Simulation summary

compound	symmetry	functional	energy relative to the composition-weighted average of AgAlO$_{2}$ and AgInO$_{2}$ in their R-3m forms [meV/atom]
ordered AgAl$_{0.5}$In$_{0.5}$O$_{2}$	C2/m	DFT-LDA	50.26